1. tetragonal BiIn2Sb (space group P4mm, tetragonal), (001) biaxial strain, ε = +2.25%: PBE+D3 (remark: doubtful) electronic DOS in a window of about ±0.4 eV centered on the Fermi energy 0.354 states/eV per atom
2. ZrSi5C3Ge3 (space group Pm): WC electronic DOS in a window of about ±0.4 eV centered on the Fermi energy 0.310 states/eV per atom